BaGa2Ge2O8 in P21/c, interstitial O / r²SCAN with HSE06 band edges / transition level above valence band (-1/-2) 3.45 eV / transition level below conduction band (-1/-2) 1.87 eV
KZrHP2O8 in P2/c, monoclinic, native H interstitial (H_i), at the chemical potential limit most favorable to the defect / r²SCAN with HSE06 band edges / formation energy with Fermi level in mid gap 0.67 eV
Na14Mg2Te9 in P-3, Te vacancy, site 1a at 0 0 0 / r²SCAN+rVV10 with HSE06 band edges (remark: further charges may be stable) / zero phonon line (hole capture at charge +1) 1.55 eV / relaxation energy (hole capture at charge +1) 0.69 eV / mean phonon energy (hole capture at charge +1) 16 meV / lower bound on the Huang Rhys factor (hole capture at charge +1) 43.2 / classical barrier to nonradiative capture (hole capture at charge +1) 0.27 eV / emission peak if radiative (hole capture at charge +1) 0.86 eV
scandium orthoniobate in Pnc2, orthorhombic, N-for-O substitution (N_O), 4c position, (x, y, z) = (0.34, 0.74, 0.57), growth chemical potentials minimizing the defect's E_form / r²SCAN with HSE06 band edges (remark: further charges may be stable) / formation energy with Fermi level at valence band top (charge +3) -2.89 eV / formation energy with Fermi level at valence band top (charge +2) -0.80 eV / formation energy with Fermi level at valence band top (charge +1) 1.31 eV / formation energy with Fermi level at valence band top (charge 0) 2.81 eV / formation energy with Fermi level at valence band top (charge -1) 4.50 eV
α-aluminum(III) oxide, Si-vacancy pair (Si_Al–Vac_O) / PBE0 (remark: Si_Al–v_O can rearrange into a lower defect) / binding energy (positive if they attract) (Si_Al(+1) + v_O(+2) → Si_Al–v_O(+3)) -0.81 eV / binding energy (positive if they attract) (Si_Al(+1) + v_O(+1) → Si_Al–v_O(+2)) -0.42 eV / binding energy (positive if they attract) (Si_Al(+1) + v_O(0) → Si_Al–v_O(+1)) 0.24 eV / binding energy (positive if they attract) (Si_Al(-1) + v_O(0) → Si_Al–v_O(-1)) 1.76 eV
ThSrRb2S4 in P2/m, monoclinic, hole self-trapping / r²SCAN+rVV10 / trapping energy 0.19 eV / level above valence band 0.79 eV / distortion energy 0.60 eV
Mo2Sr5N7 in P-1, triclinic, H interstitial (H_i), at the chemical potential limit most favorable to the defect / r²SCAN with HSE06 band edges / formation energy with Fermi level in mid gap 0.97 eV
silver bismuth sulphide in R-3m, rhombohedral, S antisite on the Bi site (S_Bi) / r²SCAN with HSE06 band edges (remark: further charges may be stable) / transition level above valence band (0/-1) 0.11 eV / transition level below conduction band (0/-1) 1.00 eV
double perovskite IrPr2NaO6, (001)-oriented surface, terminated by 1.5 O (out of 2 O) over NaIr, from the bulk band edges / DFT-HSE06 (remark: 4f levels left out) / ionization energy 5.78 eV
Ba3P2Se8 in P21/c, Y on Ba's site, site 4e at 0.08 0.01 0.15, in the growth that favours it most / r²SCAN+rVV10 with HSE06 band edges (remark: further charges may be stable) / formation energy with Fermi level at valence band top (charge +1) 0.46 eV / formation energy with Fermi level at valence band top (charge -1) 3.90 eV
rutile (titanium(IV) oxide), Ga-Nb pair (Ga_Ti–Nb_Ti) / DFT-r2SCAN (remark: sensitive to the host's soft mode) / binding energy (positive if they attract) (Ga_Ti(-1) + Nb_Ti(+1) → Ga_Ti–Nb_Ti(0)) 0.01 eV
CdZn4S5 in P3m1, F on S's site, site 1b at 1/3 2/3 0.18, in the growth that favours it most / r²SCAN with HSE06 band edges / formation energy with Fermi level at valence band top (charge +1) -0.79 eV / formation energy with Fermi level at valence band top (charge -1) 1.93 eV
HfSc5N5 in C2/m, monoclinic, Vac_N migration, path: the easiest that leads in all three directions / r²SCAN on a learned potential's paths / migration barrier in all three directions 4.39 eV
rock-salt TiC in Fm-3m, dilute Mg solute on Ti's site / DFT-r2SCAN / heat of solution at saturation 2.72 eV / change of volume 2.6 Å³ per solute atom
TaSe2 in P-6m2 / r²SCAN+rVV10 / layer thickness between outermost nuclei 3.33 Å / layer strain when freed 0.0 % / layer spacing in the crystal 6.47 Å / shortest contact between layers 3.70 Å
Sn7TiO16 in Immm, orthorhombic, Vac_O migration, ion charge: -2, path: the easiest / HSE06 on a learned potential's paths / migration barrier 1.28 eV